Calculated properties

a free-standing (111) film of 4 cation layers cut from monoclinic (P21/c) Hf0.5Zr0.5O2, Hf and Zr in alternate planes, bare
functional: r²SCAN on r²SCAN+rVV10 geometries
remark: not checked against measurements
E_surf (mean of both faces): 1.41 J m⁻²
energy above the bulk monoclinic (P21/c) polymorph: 540.0 meV per cation
magnitude of the vacuum-level step across the film: 0.01 eV

M-phase (P21/c) HfO2 (010) film with 6 layers of metal ions and vacuum on both sides, after adsorption of 2 NH3 per 26 Å² on each of the two surfaces
functional: LDA on r²SCAN+rVV10 geometries
remark: not checked against measurements
E_surf (mean of both faces, relative to the crystal and free NH3 at 0 K): 0.34 J m⁻²
energy with respect to the bulk monoclinic (P21/c) phase and isolated NH3 at 0 K: 93.1 meV per cation
binding energy per adsorbed NH3 relative to the pristine film (negative for favorable binding): -1.145 eV